Within CCSD(T)//ωB97X-D3(BJ), the gas-phase dissociative electron attachment e⁻ + AsH2(OtBu) → AsH(OtBu) + H⁻ (remark: not checked against measurements) is found to have a thermochemical reaction threshold ΔE(0 K) of 2.19 eV.

an isolated pair of neutral S and Ag atoms (lowest electronic state found, spin-unrestricted) was studied in scalar-relativistic r2SCAN, where its expectation value of S² at a separation of 2 Å equals 0.76 and its expectation value of S² at a separation of 2.2 Å equals 0.76.

Within B2GP-PLYP-D3(BJ)//ωB97X-D3(BJ), dissociative ionization of gas-phase SiF2I2 by electron impact to give SiF2I⁺ + I + 2e⁻ (remark: not checked against measurements) is found to have a thermochemical reaction threshold ΔE(0 K) of 11.24 eV.

A C atom (bonded to 2 H, O and C) of intact adsorbed SiMe3(OEt) on dehydrated amorphous SiO2 with strained, exposed Si sites and 1.4 free OH/nm² (adsorbed at an areal density of 0.69/nm²) was studied in r2SCAN ΔSCF on r2SCAN+rVV10 geometries (remark: its lab check passed, but had no case like this; one small patch, and a learned potential made the glass; the surface is metastable, as it has a lower form), where its binding energy E_b of the carbon 1s level with respect to the vacuum level of the surface without adsorbates (calibrated to one measured line) equals 292.97 eV.

Aniline adsorbed on amorphous InGaZnO4 film surface with an areal OH density of 6.9/nm² (supercell area of 1.16 nm²) was studied in r2SCAN+rVV10 (remark: one patch of a glass that a learned potential made; the slab has a lower form), where its closest N···Ga contact, N of the molecule to Ga of the surface equals 2.26 Å, its closest H···O contact, H of the molecule to O of the surface equals 1.95 Å and its Bader charge of the adsorbate equals 0.09 e.

Within rev-vdW-DF2, Ir(MeCp)(cod) adsorbed on Ir(211) (cod: 1,5-cyclooctadiene) (remark: this method missed its lab check) is found to have a ΔE_ads (negative for stable adsorption) of -4.37 eV and an E_form (ref. Ir(s), CH4(g), H2(g)) of 10.42 eV.

the aqueous reaction of H3PO4 with Si(NH2)2(OH)–NH2 (a molecular model of silicon nitride) to cleave the Si–N linkage (3 extra explicit H2O, [etchant] = 1 M, associative pathway) was studied in r2SCAN-D4/SMD//B3LYP-D4 (remark: this method missed its lab check; ωB97M-V's Si-N barriers are far below those from measured etch rates), where its activation free energy at 25 °C (largest rise from the reactants or any earlier minimum) equals 43.8 kJ/mol and its log10 of the per-bond transition state theory rate in s⁻¹ at 25 °C in 1 M etchant equals 5.1.

Within RPBE+D4, Ni substituting for Si at the coincidence interface of Pnma NiSi(010) with two sheets of graphene (1.13 nm² of interface per antisite defect, lattices rotated 12.6° and matched at 4:21 surface cells, imposed graphene strains 2.4% and 1%) (remark: the same calculation in r2SCAN missed its lab check; an idealized interface, with no sites tried inside the graphene) is found to have an antisite-induced change in W_sep per atom, Rice–Wang thermodynamic model, antisite on the NiSi fracture surface (negative if embrittling) of 0.03 eV.

Within rev-vdW-DF2, the reaction cyclo[CCH(O)CH2CH2CCHCH2CH]* → cyclo[CCH(O)CH2CH2CCHCHCH]* + H* on Rh(211) (remark: not checked against measurements) is found to have a ΔE of reaction with adsorbates at infinite separation of -0.64 eV.

The reaction SiH4(g) → SiH3* + H* (dissociative adsorption) at the two atoms of one dimer (bare Si and bare Si) on clean silicon (001) 2×1 surface under an equibiaxial in-plane strain of −1.5% (surface supercell of 2.29 nm²) was studied in rev-vdW-DF2//r2SCAN+rVV10 (remark: not checked against measurements), where its precursor-state adsorption energy before reaction (negative = bound) equals -0.36 eV and its reaction energy relative to the separated reactants equals -2.02 eV.

Within a collision-limit estimate on ωB97M-V//PBE0-D3(BJ), the gas-phase reaction SiCl3(OtBu) → SiCl2(OtBu) + Cl (remark: not checked against measurements) is found to have a log10 of an upper bound on the high-pressure rate constant in s⁻¹ at 200 °C of -35.1, a log10 of an upper bound on the high-pressure rate constant in s⁻¹ at 300 °C of -26.0 and a log10 of an upper bound on the high-pressure rate constant in s⁻¹ at 400 °C of -19.6.

Within LDA, (Ta, N) co-substituted perovskite CaTiO3 (1 Ta on Ti sites and 1 N on O sites per 8 formula units) (0 K clamped monodomain response, lowest-energy atomic arrangement found, zero-stress geometry in P1, axes a_pc ≤ b_pc ≤ c_pc) (remark: the same calculation in r2SCAN+rVV10 missed its lab check; functionals disagree on how polar it is; the cell is polar, so this may be a frozen ferroelectric's response; r2SCAN+rVV10 overestimates undoped CaTiO3's permittivity) is found to have a b-axis large-signal dielectric constant κ for a ±1 MV/cm field swing of 137, a polarization change ΔP along b under a field of 1 MV/cm applied in the stiffer sense of 10.79 μC cm⁻², a stored energy density ∫E dP from 0 to 1 MV/cm along b, on the stiffer side of the P–E curve of 4.56 J/cm³, an induced dipole moment per unit volume at 1 MV/cm along the dielectrically softer sense of b of 13.31 μC cm⁻² and an ESD at 1 MV/cm along b (softer bias polarity) of 4.80 J/cm³.

Within rev-vdW-DF2, the reaction SiFI* → SiI* + F* on Ni/Si-terminated NiSi(111) is found to have a d(F–Si) at the transition state for the bond being cleaved of 2.21 Å, an imaginary frequency of the transition state (magnitude, rigid slab) of 123 cm⁻¹, a total net Bader charge of the adsorbed species in the TS geometry of -0.72 e and a ΔZPE‡ (forward) of -0.02 eV.

Within optB88-vdW//rev-vdW-DF2, the elementary step C2H6* + * → C2H5* + H* on CoSi2(111) with Si termination (remark: the same calculation in rev-vdW-DF2 missed its lab check) is found to have an activation energy from the adsorbed reactant of 1.32 eV and an E_TS − E(gas-phase reactant) of 1.06 eV.

Within DD-RSH-CAM, a B substitutional on As in zinc-blende GaAs in F-43m (remark: a further charge may be stable) is found to have a highest stable charge state of 0.00 e and a lowest stable defect charge state of -2 e.

Within DD-PBE0, amorphous indium gallium oxide (1:5 In:Ga) with one O replaced by N (O site, originally CN = 4 with r(O–Ga) = 1.89, 1.93, 2.06, 2.28 Å) (remark: a learned potential made the glass; not checked against measurements, and a related check on crystals missed; a single hole may be bound too weakly; one site in one model; includes a lasting rearrangement of the glass) is found to have a (+1/0) defect level below the bottom of the conduction band of 2.09 eV and a (+1/0) defect level above the top of the valence band of 2.26 eV.

Within scalar-relativistic CCSD(T), the Br–Bi pair (neutral atoms, isolated) (lowest state identified, atoms colliding head-on, vs. initial relative kinetic energy) (remark: not checked against measurements; lacks spin-orbit coupling, which matters here) is found to have a minimum interatomic separation R_min in a collision at 1 eV of 2.045 Å, a minimum interatomic separation R_min in a collision at 3 eV of 1.954 Å, a minimum interatomic separation R_min in a collision at 10 eV of 1.770 Å, a minimum interatomic separation R_min in a collision at 30 eV of 1.533 Å and a minimum interatomic separation R_min in a collision at 100 eV of 1.233 Å.

Within HSE06 ΔSCF on r2SCAN geometries, an In atom (with a share of the trapped electrons; neighbours O at 2.09, 2.10 and 2.13 Å; nearest metal Zn at 2.59 Å; 1.66 Å from the defect) at an O vacancy (charge 0; the missing O was bonded to 1 In and 2 Zn; nearest metals In at 1.7 Å, Zn at 1.7 Å, Zn at 2.6 Å, In at 3.5 Å and In at 3.6 Å) in In-Zn-O in the amorphous phase (In:Zn at. ratio 5:1) (remark: not checked against measurements; a learned potential made the glass) is found to have an In 3d core-level binding energy shift relative to the In average in the defect-free film of -0.64 eV.

the gas-phase reaction AlH2(N(CH3)2) → AlH2(CH3NCH2) + H was studied in a collision-limit estimate on r2SCAN-D4//PBE0-D3(BJ) with Lindemann falloff (remark: not checked against measurements), where its log10 of an upper bound on the rate constant in s⁻¹ at 300 °C, in 100 Pa of N2 equals -15.0.

Within r2SCAN, decohesion at a (111) layer of phosphorus atoms substituting for copper in Cu in Fm-3m (1 P per 4 primitive in-plane unit cells (planar density 4.52 × 10¹⁴ cm⁻²), electrically neutral cell, fracture plane between layers initially 2.06 Å apart) (remark: not checked against measurements) is found to have a relaxed cleavage energy (sum over both faces) of 2.45 J m-2.

the gas-phase dissociation AgCp → Ag + Cp was studied in PBE0-D3(BJ)//ωB97X-D3(BJ) (remark: not checked against measurements), where its energy required to break the bond at T = 0 K equals 1.43 eV.

Within PBEsol, monoclinic ZrO2, space group P21/c, doped with barium (6.25% of cation sites) and containing 3.12% compensating oxygen vacancies (polar-phase (001) in-plane lattice, ε_∥ = +2%, this phase in its lowest-energy epitaxial orientation, single quasirandom Zr30Ba2O62 supercell) (remark: not checked against measurements) is found to have a mean static k value at fixed strain of 21.0, a strain-clamped static permittivity along the film normal, with both the long axis and the twofold axis in the plane of the film of 23.2, a one third of the trace of the optical dielectric tensor of 5.22, a smallest eigenvalue of the static ε_r tensor at zero strain change of 17.9, an intermediate principal static dielectric constant (strain-clamped) of 21.6 and a largest principal static ε_r at constant strain of 23.3.

Within transition-state theory on HSE06-D3(BJ)//r2SCAN+rVV10, the reaction N-H* + ZnEt2 → N-ZnEt* + C2H6 (first ligand exchange) on β-Si3N4(0001) surface with 6.0 NH2/nm² and 6.0 NH/nm² (surface supercell of 1.50 nm²) (remark: r2SCAN+rVV10 missed its lab check on barriers) is found to have a log10(k/s⁻¹) from the adsorbed state at 300 °C of 2.2 and a log10(k/s⁻¹) from the adsorbed state at 400 °C of 3.8.

Within ωB97X-D3(BJ), gaseous WFCl4⁻ (triplet, anion of: tetrachlorofluorotungsten) is found to have a least positive Hirshfeld spin population of any chlorine atom of 0.07 and a most positive spin population of an individual chlorine atom from Hirshfeld analysis of 0.12.

gaseous PCl2(OiPr) (name: dichloro(isopropoxy)phosphine) was studied in ωB97X-D3(BJ), where its distance from central P to ligand Cl equals 2.075 Å, its distance between P and O equals 1.585 Å, its Cl–P–Cl angle equals 98 deg and its angle between the P–Cl and P–O bonds equals 102 deg.

a free-standing ZrO2 slab (parent phase: polar orthorhombic Pca21, orientation: (001), cation layers: 6) (polar c axis, 1×2 cell, 2 OH⁻ on the P+ face, 2 H⁺ on the P− face and 1 Si_Zr per 53 Å², Si in the P− surface cation layer) was studied in LDA on r2SCAN+rVV10 geometries (remark: not checked against measurements), where its energy to dissolve Si, consuming low cristobalite and producing monoclinic ZrO2 equals -0.930 eV per Si.

Within r2SCAN+rVV10, a C atom (in C6H17HfN2; bonded to 3 H and N; one of 2 alike) of the adsorbed product of the step O-Hf(NEtMe)3* → O-HfH(NEtMe)2* + MeN=CHMe (earlier: Hf(NEtMe)4 binds at O-H and loses NEtMe as HNEtMe) on hydroxylated monoclinic HfO2(-111), with 2.3 terminal OH and 2.3 bridging OH per nm² (coverage 0.76 per nm²) (remark: the product may have lower forms) is found to have a smallest bond length d(C–H) of 1.09 Å, a maximum C–H bond length of 1.10 Å, an interatomic distance between bonded C and N atoms of 1.45 Å and a z coordinate relative to the highest non-hydrogen atom of the slab without adsorbate of 3.3 Å.

Within transition-state theory on ωB97M-V//r2SCAN+rVV10, the reaction N-H* + Hf(NMe2)4 → N-Hf(NMe2)3* + HNMe2 (Hf(NMe2)4 = tetrakis(dimethylamido)hafnium) on amorphous Si2N2O (1.7 NH2/nm², 3.4 OH/nm², 3.4 NH/nm²) (surface cell area 1.18 nm², p = 10 Pa) (remark: r2SCAN+rVV10 missed its lab check on sticking probabilities; crowded by its periodic images; its edge-sharing tetrahedra may be unusually reactive; one patch of a glass that a learned potential made; the adsorbed molecule has a nearly broken bond; the saddle may be that of another motion; the slab has a lower form; with estimated vibrations) is found to have a lg(k/s⁻¹) for the reaction starting from the adsorbed state, 250 °C of 4.3.

the reaction ScCp3(g) + 5/2 [AlCl3]2(g) + 8 H2(g) → Al3Sc(s) + 2 AlCp(g) + CpH(g) + 15 HCl(g) was studied in r2SCAN+rVV10//rev-vdW-DF2 (remark: this method missed its lab check, putting depositions too far uphill), where its ZPE-uncorrected reaction energy (electronic energies only) equals 22.84 eV, its Gibbs free energy of reaction at 200 °C and 1 bar partial pressure of each gas equals 17.87 eV, its Gibbs free energy of reaction at 300 °C and 1 bar partial pressure of each gas equals 16.86 eV and its Gibbs free energy of reaction at 400 °C and 1 bar partial pressure of each gas equals 15.88 eV.

Within scalar-relativistic r2SCAN, an isolated pair of neutral Sc and As atoms (lowest electronic state found) is found to have a ΔE from the lowest to the next-lowest electronic configuration found at R = 1 Å of 0.73 eV, a ΔE from the lowest to the next-lowest electronic configuration found at R = 1.1 Å of 0.31 eV, a ΔE from the lowest to the next-lowest electronic configuration found at R = 1.3 Å of 0.52 eV, a ΔE from the lowest to the next-lowest electronic configuration found at R = 1.4 Å of 0.36 eV, a ΔE from the lowest to the next-lowest electronic configuration found at R = 1.6 Å of 0.13 eV and a ΔE from the lowest to the next-lowest electronic configuration found at R = 1.8 Å of 0.35 eV.

Within HSE06 on r2SCAN+rVV10 geometries, the Er-on-Li substitutional defect at the 180° ferroelectric domain wall parallel to (11-20) in R3c LiNbO3 (Y-type domain wall, defect charge +2, position (0.25, 0.25, 0.25) referred to the paraelectric parent's rhombohedral cell, one defect per 82 Å² in the wall plane) (remark: not checked against measurements; uncorrected for its images' field, which can attract the wall) is found to have a binding energy of the defect to the domain wall, positive for attraction of 0.031 eV and an absolute energy difference between the two domains of 0.001 eV.

Within HSE06 (partly with r2SCAN force constants) + T-matrix and Boltzmann transport, F on C's site in 4H-SiC in P63mc (4H polytype, hexagonal (h) C site, neutral, 1 unpaired electron, F relaxed off the site, 1e20 defects/cm³) (remark: the same calculation in r2SCAN missed its lab check; leaves out scattering by the defect's spin or reorientation; from a small supercell, whose images affect the defect strongly; rough, as a distortion around the defect is nearly unstable) is found to have a mean phonon-defect scattering rate at 2 THz (force-constant perturbation only) of 0.95 ns⁻¹, a mean phonon-defect scattering rate at 3 THz (force-constant perturbation only) of 7.7 ns⁻¹, a mean phonon-defect scattering rate at 4 THz (force-constant perturbation only) of 76 ns⁻¹, a mean phonon-defect scattering rate at 6 THz (force-constant perturbation only) of 170 ns⁻¹, a mean phonon-defect scattering rate at 8 THz (force-constant perturbation only) of 150 ns⁻¹ and a mean phonon-defect scattering rate at 12 THz (force-constant perturbation only) of 110 ns⁻¹.